Relaxed structures from a DFT study of P on Pt's site at the top of the slip by 1/6[11-2] on (111) in Pt (Fm-3m)

They can include metastable forms and reference structures, such as a clean host or a free molecule. Learned potentials proposed many of the starting structures, and made any amorphous part.

A guest at one site (PPt119), relaxed in r2SCAN with the slip held:
120
Lattice="8.3613 -4.8274 0 0 9.6548 0 -0.1672 1.5126 22.8473" pbc="T T T"
Pt 5.571 -1.609 1.089
Pt 1.393 0.805 1.107
Pt 4.181 0.808 1.097
Pt 6.969 0.801 1.09
Pt 0.001 3.211 1.094
Pt 2.787 3.217 1.091
Pt 5.576 3.215 1.09
Pt 1.392 5.631 1.083
Pt 4.18 5.633 1.081
Pt 6.968 5.629 1.097
Pt 0.002 8.045 1.097
Pt 2.785 8.058 1.084
Pt 2.783 6.46 3.333
Pt 4.18 -0.795 3.371
Pt 6.975 -0.819 3.359
Pt -0.005 1.599 3.385
Pt 2.787 1.611 3.382
Pt 5.583 1.602 3.367
Pt 1.395 4.021 3.361
Pt 4.18 4.028 3.353
Pt 6.966 4.015 3.37
Pt 0.003 6.429 3.364
Pt 5.568 6.436 3.359
Pt 1.391 8.859 3.385
Pt 6.954 -2.421 5.647
Pt 5.571 -0.006 5.637
Pt 4.197 2.419 5.62
Pt 6.986 2.404 5.641
Pt -0.005 4.809 5.64
Pt 5.586 4.831 5.629
Pt 2.782 4.85 5.594
Pt 1.393 7.239 5.637
Pt 4.167 7.251 5.625
Pt 2.779 0.011 5.682
Pt 1.38 2.404 5.657
Pt 0.016 9.655 5.675
Pt 2.803 3.277 7.828
Pt 5.544 -1.614 7.914
Pt 4.176 0.8 7.94
Pt 6.946 0.79 7.913
Pt -0.029 3.205 7.936
Pt 5.619 3.226 7.891
Pt 1.367 5.609 7.914
Pt 4.188 5.643 7.878
Pt 6.987 5.626 7.921
Pt 0.015 8.031 7.928
Pt 2.764 8.026 7.931
Pt 1.426 0.828 8.067
P 3.062 2.005 9.718
Pt 4.098 -0.823 10.243
Pt 6.954 -0.793 10.216
Pt 5.456 1.582 10.244
Pt 1.459 3.828 10.238
Pt 4.218 4.048 10.214
Pt 6.964 4.002 10.218
Pt -0.017 6.357 10.209
Pt 2.765 6.402 10.203
Pt 5.551 6.464 10.198
Pt -0.06 1.564 10.262
Pt 1.354 8.81 10.25
Pt 5.413 -1.7 12.548
Pt 1.221 0.702 12.543
Pt 4.008 0.706 12.535
Pt 8.191 3.118 12.548
Pt 1.232 5.536 12.536
Pt 8.207 -1.704 12.552
Pt 6.806 0.712 12.55
Pt 2.622 3.114 12.583
Pt 5.394 3.116 12.566
Pt 4.011 5.54 12.555
Pt 6.795 5.533 12.555
Pt 2.623 7.959 12.551
Pt 6.793 -0.897 14.849
Pt 2.621 1.506 14.841
Pt 8.192 1.515 14.849
Pt 2.619 6.331 14.847
Pt 8.197 -3.307 14.856
Pt 4.012 -0.908 14.853
Pt 5.404 1.516 14.852
Pt 1.216 3.932 14.864
Pt 4.017 3.927 14.865
Pt 6.808 3.93 14.852
Pt 5.411 6.34 14.851
Pt 1.232 8.749 14.852
Pt 6.801 -2.508 17.121
Pt 2.621 -0.095 17.116
Pt 5.403 -0.096 17.119
Pt 8.189 -0.096 17.122
Pt 1.229 2.317 17.123
Pt 4.01 2.316 17.121
Pt 6.799 2.32 17.118
Pt 2.618 4.729 17.126
Pt 5.411 4.731 17.121
Pt 8.201 4.732 17.12
Pt 1.227 7.142 17.116
Pt 4.013 7.141 17.116
Pt 5.407 -1.706 19.387
Pt 8.194 -1.706 19.397
Pt 1.227 0.708 19.393
Pt 4.012 0.71 19.389
Pt 6.799 0.707 19.388
Pt 2.619 3.122 19.398
Pt 5.408 3.123 19.391
Pt 8.194 3.12 19.387
Pt 1.226 5.535 19.39
Pt 4.015 5.536 19.388
Pt 6.803 5.536 19.39
Pt 2.619 7.948 19.386
Pt 8.195 -3.315 21.672
Pt 4.013 -0.9 21.656
Pt 6.798 -0.902 21.666
Pt 2.62 1.514 21.668
Pt 5.407 1.513 21.663
Pt 8.194 1.511 21.661
Pt 1.225 3.926 21.671
Pt 4.016 3.928 21.665
Pt 6.803 3.926 21.664
Pt 2.62 6.339 21.661
Pt 5.408 6.34 21.662
Pt 1.225 8.753 21.66

A guest at one site (PPt119), relaxed in r2SCAN with the slip held:
120
Lattice="8.3613 -4.8274 0 0 9.6548 0 -0.1672 1.5126 22.8473" pbc="T T T"
Pt 5.596 -1.625 1.056
Pt 1.395 0.802 1.105
Pt 4.187 0.803 1.073
Pt 6.964 0.8 1.088
Pt 0.01 3.212 1.098
Pt 2.784 3.229 1.091
Pt 5.564 3.222 1.096
Pt 8.348 3.219 1.11
Pt 1.384 5.645 1.084
Pt 4.176 5.64 1.089
Pt 6.973 5.624 1.113
Pt 2.787 8.049 1.079
Pt 4.204 -0.82 3.311
Pt 2.801 1.625 3.344
Pt 6.969 -0.822 3.358
Pt 0.007 1.595 3.409
Pt 5.581 1.619 3.36
Pt 1.386 4.023 3.368
Pt 4.184 4.048 3.369
Pt 6.973 4.036 3.408
Pt -0.017 6.425 3.377
Pt 2.768 6.44 3.362
Pt 5.573 6.438 3.369
Pt 1.379 8.84 3.376
Pt 2.846 -0.021 5.538
Pt 5.579 0.004 5.615
Pt 4.21 2.451 5.622
Pt 2.762 4.815 5.643
Pt 4.147 7.229 5.636
Pt 6.943 -2.422 5.668
Pt 1.392 2.409 5.674
Pt 6.973 2.436 5.659
Pt -0.028 4.803 5.654
Pt 5.577 4.852 5.669
Pt 1.362 7.218 5.657
Pt 0.043 9.671 5.792
P 1.811 0.803 7.41
Pt 5.533 -1.603 7.904
Pt 4.152 0.822 7.915
Pt 6.94 0.786 7.905
Pt -0.031 3.187 7.94
Pt 2.739 3.17 7.938
Pt 5.559 3.223 7.925
Pt 1.382 5.615 7.918
Pt 4.129 5.649 7.906
Pt 2.689 8.134 7.918
Pt 6.945 5.636 7.957
Pt -0.04 8.025 7.965
Pt 4.164 -0.802 10.217
Pt 6.97 -0.82 10.213
Pt 0.014 1.595 10.19
Pt 2.806 1.615 10.243
Pt 5.588 1.607 10.213
Pt 1.389 4.002 10.222
Pt 4.179 4.035 10.204
Pt 6.979 4.038 10.231
Pt -0.002 6.427 10.218
Pt 2.776 6.448 10.205
Pt 5.569 6.441 10.211
Pt 1.377 8.858 10.223
Pt 5.417 -1.71 12.547
Pt 1.219 0.71 12.536
Pt 6.801 0.712 12.549
Pt 5.397 3.113 12.547
Pt 4.016 5.529 12.545
Pt 8.196 -1.694 12.56
Pt 4.012 0.7 12.563
Pt 2.612 3.124 12.564
Pt 8.191 3.123 12.563
Pt 1.231 5.547 12.551
Pt 6.796 5.532 12.561
Pt 2.634 7.947 12.56
Pt 5.403 1.51 14.849
Pt 4.011 3.927 14.85
Pt 2.622 6.345 14.849
Pt 1.225 8.758 14.849
Pt 8.198 -3.317 14.851
Pt 4.019 -0.904 14.854
Pt 6.805 -0.904 14.85
Pt 2.615 1.511 14.851
Pt 8.193 1.514 14.851
Pt 1.227 3.932 14.858
Pt 6.795 3.923 14.856
Pt 5.41 6.339 14.851
Pt 6.802 -2.512 17.122
Pt 2.618 -0.096 17.115
Pt 5.408 -0.099 17.113
Pt 8.196 -0.097 17.119
Pt 1.226 2.318 17.122
Pt 4.013 2.318 17.116
Pt 6.799 2.316 17.116
Pt 2.62 4.734 17.117
Pt 5.407 4.731 17.119
Pt 8.193 4.731 17.122
Pt 1.225 7.146 17.117
Pt 4.014 7.144 17.116
Pt 5.405 -1.707 19.386
Pt 8.195 -1.708 19.394
Pt 1.226 0.708 19.392
Pt 4.014 0.708 19.381
Pt 6.801 0.706 19.382
Pt 2.623 3.123 19.388
Pt 5.409 3.123 19.387
Pt 8.193 3.121 19.39
Pt 1.226 5.535 19.39
Pt 4.013 5.537 19.388
Pt 6.8 5.536 19.397
Pt 2.616 7.95 19.384
Pt 8.195 -3.316 21.677
Pt 4.012 -0.902 21.651
Pt 6.811 -0.909 21.657
Pt 2.62 1.513 21.658
Pt 5.409 1.511 21.65
Pt 8.192 1.511 21.662
Pt 1.229 3.924 21.666
Pt 4.012 3.93 21.66
Pt 6.799 3.929 21.67
Pt 2.616 6.343 21.662
Pt 5.407 6.342 21.669
Pt 1.221 8.758 21.663

A guest at one site (PPt119), relaxed in r2SCAN with the slip held:
120
Lattice="8.3613 -4.8274 0 0 9.6548 0 -0.1672 1.5126 22.8473" pbc="T T T"
Pt 1.355 0.783 1.039
Pt 5.578 -1.595 1.086
Pt 4.21 0.791 1.062
Pt 6.97 0.841 1.1
Pt 5.578 3.25 1.113
Pt -0.004 3.252 1.111
Pt 1.399 5.617 1.119
Pt 4.182 5.617 1.12
Pt 6.966 5.668 1.097
Pt 2.79 8.001 1.075
Pt -0.003 8.053 1.08
Pt 2.786 3.168 1.241
P 2.75 1.209 2.843
Pt 6.959 -0.778 3.375
Pt 4.159 -0.742 3.382
Pt 0.063 1.652 3.383
Pt 5.535 1.653 3.386
Pt 1.394 4.05 3.418
Pt 4.184 4.045 3.415
Pt 6.979 4.052 3.372
Pt -0.006 6.475 3.372
Pt 2.79 6.454 3.392
Pt 5.587 6.478 3.372
Pt 1.413 8.899 3.379
Pt 6.991 -2.417 5.642
Pt 5.575 0.004 5.648
Pt 1.422 2.404 5.63
Pt 4.151 2.402 5.622
Pt 6.946 2.411 5.644
Pt 0.005 4.826 5.649
Pt 5.569 4.827 5.647
Pt 1.387 7.247 5.65
Pt 4.189 7.25 5.647
Pt -0.001 9.657 5.648
Pt 2.786 0.009 5.667
Pt 2.788 4.826 5.659
Pt 5.572 -1.607 7.912
Pt 1.391 0.805 7.909
Pt 4.184 0.808 7.907
Pt 6.97 0.81 7.914
Pt -0.01 3.224 7.929
Pt 2.788 3.213 7.904
Pt 5.583 3.226 7.926
Pt 1.393 5.627 7.921
Pt 4.182 5.629 7.919
Pt 6.966 5.637 7.913
Pt 0.002 8.046 7.912
Pt 2.787 8.028 7.932
Pt 4.178 -0.803 10.215
Pt 6.966 -0.8 10.218
Pt 0.002 1.609 10.213
Pt 2.784 1.609 10.208
Pt 5.569 1.61 10.212
Pt 1.395 4.022 10.217
Pt 4.181 4.022 10.216
Pt 6.968 4.021 10.217
Pt 0.002 6.436 10.214
Pt 2.791 6.434 10.224
Pt 5.577 6.438 10.212
Pt 1.393 8.849 10.216
Pt 5.412 -1.707 12.548
Pt 1.228 0.708 12.548
Pt 4.014 0.707 12.549
Pt 6.801 0.706 12.547
Pt 8.19 3.123 12.548
Pt 6.8 5.535 12.547
Pt 8.199 -1.707 12.551
Pt 2.621 3.122 12.554
Pt 5.403 3.121 12.552
Pt 1.226 5.538 12.556
Pt 4.01 5.538 12.555
Pt 2.62 7.951 12.557
Pt 8.194 -3.315 14.845
Pt 4.015 -0.903 14.848
Pt 6.803 -0.9 14.845
Pt 2.621 1.509 14.848
Pt 5.407 1.512 14.846
Pt 8.194 1.516 14.847
Pt 6.798 3.928 14.844
Pt 5.406 6.341 14.846
Pt 1.226 8.753 14.848
Pt 1.228 3.926 14.852
Pt 4.011 3.926 14.852
Pt 2.619 6.34 14.858
Pt 6.799 -2.508 17.108
Pt 2.621 -0.097 17.114
Pt 5.409 -0.096 17.11
Pt 8.203 -0.096 17.112
Pt 1.227 2.316 17.113
Pt 4.012 2.316 17.116
Pt 6.801 2.319 17.11
Pt 2.62 4.73 17.127
Pt 5.397 4.73 17.111
Pt 8.192 4.731 17.108
Pt 1.228 7.145 17.123
Pt 4.013 7.144 17.123
Pt 5.411 -1.704 19.385
Pt 8.197 -1.708 19.381
Pt 1.219 0.706 19.377
Pt 4.022 0.706 19.38
Pt 6.819 0.705 19.367
Pt 2.619 3.121 19.395
Pt 5.403 3.118 19.384
Pt 8.191 3.125 19.385
Pt 1.234 5.54 19.405
Pt 4.005 5.538 19.405
Pt 6.78 5.53 19.362
Pt 2.621 7.955 19.393
Pt 8.175 -3.319 21.629
Pt 2.621 1.493 21.64
Pt 5.423 1.511 21.64
Pt 4.022 -0.913 21.662
Pt 6.814 -0.889 21.656
Pt 8.195 1.525 21.669
Pt 1.232 3.936 21.679
Pt 4.006 3.932 21.685
Pt 6.786 3.937 21.654
Pt 2.621 6.328 21.704
Pt 5.407 6.349 21.667
Pt 1.222 8.742 21.66

A guest at one site (PPt119), relaxed in r2SCAN with the slip held:
120
Lattice="8.3613 -4.8274 0 0 9.6548 0 -0.1672 1.5126 22.8473" pbc="T T T"
P 1.573 1.162 0.565
Pt 5.56 -1.615 1.11
Pt 4.124 0.784 1.119
Pt 6.961 0.757 1.097
Pt 0.026 3.096 1.098
Pt 2.782 3.173 1.093
Pt 5.568 3.202 1.114
Pt 1.381 5.598 1.09
Pt 4.152 5.613 1.097
Pt 6.937 5.607 1.144
Pt -0.006 8.029 1.136
Pt 2.749 8.039 1.122
Pt 1.388 8.882 3.34
Pt 4.176 -0.805 3.38
Pt 6.986 -0.82 3.369
Pt 0.014 1.589 3.377
Pt 2.776 1.604 3.39
Pt 5.571 1.597 3.369
Pt 1.395 4.023 3.373
Pt 4.174 4.025 3.379
Pt 6.969 4.019 3.387
Pt 0.002 6.443 3.371
Pt 5.575 6.435 3.382
Pt 2.78 6.455 3.374
Pt 2.781 -0.003 5.636
Pt 5.568 0.002 5.645
Pt 1.394 2.417 5.642
Pt 6.97 2.409 5.647
Pt -0.005 4.826 5.643
Pt 2.791 4.827 5.645
Pt 4.178 7.238 5.65
Pt 0.006 9.654 5.636
Pt 6.956 -2.405 5.665
Pt 4.196 2.422 5.662
Pt 5.58 4.831 5.654
Pt 1.392 7.229 5.655
Pt 5.568 -1.608 7.922
Pt 1.394 0.807 7.909
Pt 4.177 0.804 7.915
Pt 6.966 0.802 7.915
Pt 0.001 3.216 7.915
Pt 2.789 3.216 7.915
Pt 5.58 3.219 7.922
Pt 1.393 5.628 7.914
Pt 4.182 5.631 7.919
Pt 6.973 5.634 7.919
Pt 0.002 8.049 7.911
Pt 2.783 8.048 7.912
Pt 4.185 -0.806 10.211
Pt 6.97 -0.806 10.215
Pt -0.001 1.608 10.217
Pt 2.788 1.608 10.213
Pt 5.575 1.607 10.215
Pt 1.395 4.027 10.206
Pt 4.179 4.022 10.216
Pt 6.962 4.02 10.212
Pt 0 6.439 10.209
Pt 2.787 6.439 10.211
Pt 5.574 6.435 10.22
Pt 1.392 8.854 10.211
Pt 8.194 -1.707 12.549
Pt 4.015 0.708 12.549
Pt 6.802 0.708 12.548
Pt 2.62 3.12 12.543
Pt 8.194 3.123 12.544
Pt 1.226 5.535 12.54
Pt 4.012 5.535 12.55
Pt 2.621 7.951 12.542
Pt 5.405 -1.706 12.553
Pt 1.225 0.708 12.553
Pt 5.409 3.122 12.551
Pt 6.798 5.535 12.557
Pt 4.01 -0.901 14.847
Pt 6.802 -0.91 14.846
Pt 2.621 1.516 14.85
Pt 5.41 1.507 14.847
Pt 8.194 1.513 14.835
Pt 1.227 3.926 14.836
Pt 4.015 3.92 14.843
Pt 2.619 6.343 14.834
Pt 1.225 8.77 14.84
Pt 8.191 -3.313 14.858
Pt 6.803 3.926 14.853
Pt 5.404 6.335 14.855
Pt 6.792 -2.522 17.131
Pt 2.62 -0.084 17.122
Pt 5.412 -0.113 17.109
Pt 8.194 -0.098 17.098
Pt 1.226 2.321 17.12
Pt 4.024 2.309 17.114
Pt 6.806 2.31 17.113
Pt 2.622 4.736 17.093
Pt 5.407 4.72 17.12
Pt 8.191 4.742 17.134
Pt 4.006 7.142 17.112
Pt 1.223 7.172 17.076
Pt 1.224 5.564 19.326
Pt 5.388 -1.716 19.399
Pt 8.178 -1.712 19.386
Pt 1.22 0.722 19.427
Pt 4.009 0.701 19.391
Pt 6.792 0.691 19.383
Pt 2.639 3.126 19.36
Pt 5.429 3.111 19.392
Pt 8.196 3.121 19.387
Pt 4.026 5.534 19.379
Pt 6.815 5.533 19.427
Pt 2.607 7.958 19.378
Pt 4.058 3.931 21.647
Pt 1.232 3.994 21.551
Pt 2.627 6.342 21.639
Pt 3.982 -0.916 21.682
Pt 6.763 -0.916 21.676
Pt 2.619 1.515 21.699
Pt 5.386 1.495 21.671
Pt 8.168 1.496 21.658
Pt 6.822 3.916 21.693
Pt 5.428 6.329 21.684
Pt 1.211 8.735 21.689
Pt -0.134 1.54 21.805

A guest at one site (PPt119), relaxed in r2SCAN with the slip held:
120
Lattice="8.3613 -4.8274 0 0 9.6548 0 -0.1672 1.5126 22.8473" pbc="T T T"
Pt 5.573 -1.607 1.092
Pt 1.394 0.805 1.097
Pt 4.182 0.805 1.091
Pt 6.968 0.805 1.088
Pt 0 3.217 1.098
Pt 2.789 3.216 1.095
Pt 5.575 3.219 1.095
Pt 1.393 5.629 1.093
Pt 4.181 5.632 1.094
Pt 6.965 5.634 1.094
Pt 0 8.046 1.094
Pt 2.787 8.045 1.097
Pt 4.181 -0.803 3.368
Pt 6.974 -0.808 3.362
Pt 0.005 1.608 3.372
Pt 2.788 1.609 3.376
Pt 5.569 1.606 3.366
Pt 1.396 4.022 3.369
Pt 4.178 4.02 3.369
Pt 6.962 4.022 3.363
Pt -0.002 6.438 3.361
Pt 2.788 6.443 3.362
Pt 5.576 6.436 3.368
Pt 1.393 8.854 3.37
Pt 6.973 -2.419 5.642
Pt 2.789 0.002 5.646
Pt 5.584 -0.01 5.624
Pt 6.96 2.407 5.632
Pt 0.001 4.829 5.634
Pt 2.79 4.839 5.625
Pt 5.571 4.826 5.639
Pt 1.39 7.244 5.632
Pt 4.187 7.242 5.64
Pt -0.014 9.649 5.628
Pt 1.401 2.422 5.655
Pt 4.175 2.415 5.657
Pt 5.551 -1.598 7.915
Pt 1.412 0.807 7.9
Pt 4.164 0.836 7.917
Pt 6.955 0.801 7.902
Pt -0.005 3.214 7.906
Pt 5.58 3.228 7.905
Pt 1.394 5.622 7.887
Pt 4.184 5.623 7.907
Pt 6.981 5.64 7.921
Pt 0.002 8.042 7.898
Pt 2.79 8.043 7.898
Pt 2.794 3.191 7.952
Pt 6.964 -0.805 10.197
Pt 4.142 -0.634 10.185
Pt 0.186 1.656 10.2
Pt 5.606 1.674 10.18
Pt 4.198 4.042 10.183
Pt 1.427 4.082 10.152
Pt 6.994 4.065 10.208
Pt 0.005 6.438 10.205
Pt 2.815 6.459 10.193
Pt 5.612 6.497 10.201
Pt 1.395 8.818 10.197
P 2.464 1.155 10.894
Pt 2.64 3.078 12.374
Pt 5.424 -1.671 12.539
Pt 8.192 -1.682 12.541
Pt 6.841 0.732 12.532
Pt 5.411 3.145 12.517
Pt 1.263 5.522 12.534
Pt 4.017 5.556 12.53
Pt 6.75 5.569 12.547
Pt 4.069 0.703 12.564
Pt 8.169 3.104 12.563
Pt 2.625 7.93 12.577
Pt 1.121 0.65 12.673
Pt 5.421 1.526 14.844
Pt 1.241 3.907 14.822
Pt 4.009 3.914 14.803
Pt 8.166 -3.295 14.889
Pt 4.01 -0.897 14.873
Pt 6.797 -0.89 14.851
Pt 2.623 1.52 14.861
Pt 8.21 1.5 14.851
Pt 6.803 3.935 14.85
Pt 2.623 6.326 14.855
Pt 5.39 6.347 14.854
Pt 1.227 8.738 14.902
Pt 6.781 -2.501 17.139
Pt 2.619 -0.092 17.143
Pt 5.406 -0.087 17.124
Pt 8.195 -0.103 17.118
Pt 1.222 2.321 17.125
Pt 4.024 2.322 17.109
Pt 6.814 2.319 17.121
Pt 2.625 4.716 17.103
Pt 5.409 4.73 17.114
Pt 8.191 4.736 17.14
Pt 1.23 7.13 17.137
Pt 4.006 7.141 17.13
Pt 5.399 -1.701 19.4
Pt 8.192 -1.705 19.398
Pt 1.226 0.712 19.404
Pt 4.013 0.714 19.395
Pt 6.801 0.709 19.391
Pt 2.623 3.121 19.385
Pt 5.411 3.123 19.386
Pt 8.199 3.12 19.399
Pt 1.229 5.526 19.393
Pt 4.013 5.531 19.388
Pt 6.799 5.538 19.399
Pt 2.619 7.947 19.403
Pt 8.192 -3.315 21.673
Pt 4.013 -0.899 21.669
Pt 6.801 -0.9 21.668
Pt 2.62 1.513 21.671
Pt 5.409 1.514 21.662
Pt 8.197 1.51 21.666
Pt 1.228 3.925 21.67
Pt 4.014 3.926 21.663
Pt 6.8 3.926 21.665
Pt 2.62 6.338 21.668
Pt 5.404 6.34 21.667
Pt 1.225 8.753 21.672

A guest at one site (PPt119), relaxed in r2SCAN with the slip held:
120
Lattice="8.3613 -4.8274 0 0 9.6548 0 -0.1672 1.5126 22.8473" pbc="T T T"
Pt 1.389 5.656 1.049
Pt 5.584 -1.625 1.071
Pt 1.393 0.805 1.094
Pt 4.189 0.798 1.079
Pt 6.971 0.798 1.08
Pt 0.003 3.216 1.072
Pt 2.787 3.224 1.066
Pt 5.571 3.21 1.086
Pt 4.176 5.632 1.077
Pt 6.963 5.621 1.101
Pt -0.005 8.054 1.102
Pt 2.787 8.056 1.085
Pt 2.806 1.615 3.335
Pt 1.39 4.047 3.309
Pt 4.192 4.027 3.35
Pt 2.773 6.447 3.346
Pt 4.181 -0.812 3.351
Pt 6.961 -0.823 3.354
Pt -0.013 1.599 3.369
Pt 5.594 1.602 3.36
Pt 6.98 4.022 3.398
Pt -0.001 6.434 3.36
Pt 5.558 6.429 3.367
Pt 1.385 8.859 3.396
Pt 1.401 2.47 5.545
Pt 6.933 -2.43 5.65
Pt 2.789 -0.002 5.646
Pt 5.552 -0.015 5.631
Pt 4.226 2.425 5.612
Pt -0.028 4.805 5.629
Pt 2.791 4.828 5.606
Pt 4.146 7.228 5.641
Pt 6.989 2.408 5.657
Pt 5.596 4.823 5.65
Pt 1.373 7.223 5.656
Pt 0.038 9.684 5.782
P 1.643 1.134 7.402
Pt 5.551 -1.61 7.907
Pt 4.108 0.788 7.925
Pt 6.95 0.757 7.894
Pt 0.018 3.1 7.912
Pt 2.78 3.187 7.907
Pt 5.568 3.204 7.915
Pt 1.377 5.595 7.894
Pt 4.15 5.618 7.895
Pt -0.012 8.025 7.946
Pt 2.741 8.038 7.926
Pt 6.932 5.611 7.954
Pt 4.16 -0.801 10.211
Pt 6.974 -0.819 10.195
Pt 0.001 1.592 10.211
Pt 2.802 1.622 10.237
Pt 5.583 1.601 10.192
Pt 1.389 4.006 10.207
Pt 4.186 4.035 10.205
Pt 6.986 4.026 10.22
Pt 0 6.43 10.199
Pt 2.775 6.445 10.201
Pt 5.566 6.439 10.208
Pt 1.386 8.868 10.18
Pt 5.417 -1.71 12.54
Pt 1.223 0.704 12.527
Pt 6.799 0.712 12.533
Pt 5.398 3.114 12.536
Pt 8.191 3.122 12.548
Pt 1.229 5.547 12.536
Pt 4.015 5.531 12.54
Pt 2.63 7.948 12.547
Pt 8.196 -1.692 12.552
Pt 4.013 0.7 12.554
Pt 2.612 3.125 12.557
Pt 6.798 5.532 12.555
Pt 8.198 -3.316 14.842
Pt 4.018 -0.904 14.845
Pt 6.804 -0.903 14.84
Pt 2.615 1.511 14.843
Pt 5.404 1.509 14.839
Pt 8.193 1.514 14.836
Pt 1.227 3.933 14.847
Pt 4.012 3.924 14.842
Pt 6.795 3.923 14.845
Pt 2.621 6.344 14.837
Pt 5.41 6.338 14.843
Pt 1.225 8.758 14.837
Pt 6.802 -2.511 17.114
Pt 2.618 -0.095 17.106
Pt 5.406 -0.099 17.106
Pt 8.194 -0.096 17.106
Pt 1.226 2.319 17.114
Pt 4.014 2.317 17.11
Pt 6.799 2.315 17.104
Pt 2.621 4.733 17.105
Pt 5.408 4.73 17.11
Pt 8.194 4.732 17.111
Pt 1.225 7.146 17.102
Pt 4.014 7.143 17.106
Pt 5.403 -1.708 19.38
Pt 8.192 -1.706 19.384
Pt 1.226 0.711 19.383
Pt 4.013 0.708 19.378
Pt 6.799 0.705 19.373
Pt 2.623 3.123 19.38
Pt 5.411 3.121 19.38
Pt 8.193 3.122 19.375
Pt 1.226 5.536 19.372
Pt 4.015 5.535 19.376
Pt 6.801 5.535 19.388
Pt 2.618 7.951 19.371
Pt 4.011 -0.902 21.649
Pt 8.192 1.512 21.642
Pt 1.227 3.925 21.648
Pt 2.619 6.342 21.641
Pt 1.224 8.765 21.647
Pt 8.193 -3.314 21.667
Pt 6.802 -0.908 21.652
Pt 2.621 1.515 21.657
Pt 5.409 1.509 21.651
Pt 4.015 3.924 21.651
Pt 6.803 3.926 21.659
Pt 5.407 6.338 21.66

A guest at one site (PPt119), relaxed in r2SCAN with the slip held:
120
Lattice="8.3613 -4.8274 0 0 9.6548 0 -0.1672 1.5126 22.8473" pbc="T T T"
Pt 5.575 -1.615 1.086
Pt 1.391 0.808 1.101
Pt 4.196 0.797 1.073
Pt 6.972 0.802 1.084
Pt 0.003 3.213 1.104
Pt 2.79 3.219 1.105
Pt 5.573 3.215 1.097
Pt 1.393 5.648 1.076
Pt 4.177 5.634 1.096
Pt 6.956 5.626 1.08
Pt -0.006 8.048 1.085
Pt 2.787 8.051 1.08
Pt 1.392 8.85 3.35
Pt 4.178 -0.816 3.356
Pt 6.968 -0.806 3.354
Pt 0.037 1.629 3.399
Pt 2.771 1.61 3.365
Pt 5.554 1.616 3.367
Pt 1.388 4.01 3.366
Pt 4.176 4.021 3.379
Pt 6.974 4.037 3.367
Pt -0.013 6.439 3.359
Pt 2.787 6.42 3.366
Pt 5.594 6.435 3.368
Pt 6.985 -2.428 5.603
Pt 2.781 -0.039 5.595
Pt 5.565 -0.013 5.622
Pt 6.915 2.415 5.637
Pt -0.03 4.832 5.603
Pt 1.378 7.237 5.62
Pt 4.165 7.194 5.636
Pt -0.004 9.666 5.598
Pt 4.074 2.372 5.655
Pt 2.706 4.768 5.657
Pt 5.545 4.808 5.65
P 1.725 2.634 6.229
Pt 1.411 0.829 7.801
Pt 0.023 3.224 7.822
Pt 5.575 -1.646 7.881
Pt 4.192 0.755 7.916
Pt 6.952 0.783 7.902
Pt 5.574 3.198 7.931
Pt 4.166 5.641 7.934
Pt 6.96 5.623 7.874
Pt 1.358 5.669 7.922
Pt 2.762 8.044 7.896
Pt -0.03 8.061 7.878
Pt 2.862 3.264 8.086
Pt 4.163 -0.831 10.206
Pt 6.946 -0.812 10.189
Pt 0.016 1.617 10.156
Pt 2.786 1.587 10.235
Pt 5.557 1.605 10.226
Pt 1.373 4.034 10.242
Pt 6.994 4.036 10.207
Pt -0.029 6.435 10.211
Pt 2.774 6.423 10.229
Pt 5.598 6.449 10.211
Pt 1.379 8.84 10.179
Pt 4.251 4.063 10.295
Pt 8.191 -1.714 12.528
Pt 1.22 0.709 12.523
Pt 8.197 3.119 12.548
Pt 6.792 5.531 12.545
Pt 2.618 7.961 12.55
Pt 5.403 -1.702 12.55
Pt 4.018 0.71 12.552
Pt 6.81 0.702 12.553
Pt 2.621 3.12 12.564
Pt 5.417 3.111 12.585
Pt 1.229 5.537 12.56
Pt 4.006 5.547 12.589
Pt 8.199 -3.313 14.835
Pt 4.018 -0.907 14.849
Pt 6.809 -0.906 14.845
Pt 2.619 1.508 14.845
Pt 1.224 8.76 14.841
Pt 5.407 1.503 14.858
Pt 8.192 1.518 14.853
Pt 1.224 3.93 14.85
Pt 4.008 3.925 14.869
Pt 6.799 3.93 14.854
Pt 2.613 6.347 14.864
Pt 5.411 6.339 14.858
Pt 6.805 -2.511 17.113
Pt 2.621 -0.099 17.108
Pt 5.409 -0.102 17.114
Pt 8.194 -0.093 17.12
Pt 1.229 2.318 17.113
Pt 4.012 2.314 17.121
Pt 6.797 2.318 17.119
Pt 2.617 4.733 17.131
Pt 5.405 4.73 17.125
Pt 8.194 4.735 17.108
Pt 1.223 7.149 17.118
Pt 4.015 7.141 17.122
Pt 5.41 -1.706 19.386
Pt 8.196 -1.704 19.386
Pt 1.227 0.706 19.382
Pt 4.011 0.705 19.381
Pt 6.797 0.708 19.389
Pt 2.619 3.121 19.392
Pt 5.405 3.123 19.39
Pt 8.191 3.123 19.382
Pt 1.224 5.536 19.393
Pt 4.016 5.537 19.399
Pt 6.805 5.538 19.385
Pt 2.62 7.948 19.384
Pt 8.196 -3.312 21.661
Pt 4.013 -0.902 21.657
Pt 6.804 -0.902 21.663
Pt 2.619 1.516 21.658
Pt 5.409 1.509 21.653
Pt 8.196 1.51 21.661
Pt 1.227 3.926 21.673
Pt 4.011 3.927 21.667
Pt 6.799 3.927 21.659
Pt 2.618 6.339 21.666
Pt 5.404 6.338 21.662
Pt 1.225 8.757 21.651
